DFT results

Within derived from AMSET without the carriers' screening of phonons (r²SCAN's bands fitted to HSE06's, with spin-orbit coupling), and from the phonons' Boltzmann equation (r²SCAN), LiTiIrSi in F-43m (temperature: 300) is found to have a peak figure of merit with holes at 900 K for the lattice scaled from 300 K of 0.79.
Ag2BeGeO4 in I-4 was studied in derived from AMSET without the carriers' screening of phonons (r²SCAN's bands fitted to HSE06's, with spin-orbit coupling), and from the phonons' Boltzmann equation (r²SCAN), where its peak figure of merit with holes at 900 K for the lattice scaled from 300 K equals 0.29.
Within derived from AMSET without the carriers' screening of phonons (r²SCAN's bands fitted to HSE06's, with spin-orbit coupling), and from the phonons' Boltzmann equation (r²SCAN), BaPTe3 in P21/c (temperature: 300) is found to have a peak figure of merit with holes at 900 K for the lattice scaled from 300 K of 0.44.
ThCoBi in F-43m (temperature: 300) was studied in derived from AMSET without the carriers' screening of phonons (r²SCAN's bands fitted to HSE06's, with spin-orbit coupling), and from the phonons' Boltzmann equation (r²SCAN), where its peak figure of merit with holes at 900 K for the lattice scaled from 300 K equals 1.09.
Within derived from AMSET without the carriers' screening of phonons (r²SCAN's bands fitted to HSE06's, with spin-orbit coupling), and from the phonons' Boltzmann equation (r²SCAN+rVV10), Bi2SeS2 in Pnma is found to have a peak figure of merit with holes at 900 K for the lattice scaled from 300 K of 0.65.
NaCdSb in Pnma (temperature: 300) was studied in derived from AMSET without the carriers' screening of phonons (r²SCAN's bands fitted to HSE06's, with spin-orbit coupling), and from the phonons' Boltzmann equation (r²SCAN), where its peak figure of merit with holes at 900 K for the lattice scaled from 300 K equals 1.34.
Within derived from AMSET without the carriers' screening of phonons (r²SCAN's bands fitted to HSE06's, with spin-orbit coupling), and from the phonons' Boltzmann equation (r²SCAN), Cs4TiSiAs4 in I222 (temperature: 300) is found to have a peak figure of merit with holes at 900 K for the lattice scaled from 300 K of 0.81.
Within derived from AMSET without the carriers' screening of phonons (r²SCAN's bands fitted to HSE06's, with spin-orbit coupling), and from the phonons' Boltzmann equation (r²SCAN), Fe2TiSi in Fm-3m (temperature: 300) is found to have a peak figure of merit with holes at 900 K for the lattice scaled from 300 K of 0.22.
Within derived from AMSET without the carriers' screening of phonons (r²SCAN's bands fitted to HSE06's, with spin-orbit coupling), and from the phonons' Boltzmann equation (r²SCAN+rVV10), Bi2AsS2 in C2/m is found to have a peak figure of merit with holes at 900 K for the lattice scaled from 300 K of 0.29.
Within derived from AMSET without the carriers' screening of phonons (r²SCAN's bands fitted to HSE06's, with spin-orbit coupling), and from the phonons' Boltzmann equation (r²SCAN), Y5ScN6 in C2/m is found to have a peak figure of merit with holes at 900 K for the lattice scaled from 300 K of 0.52.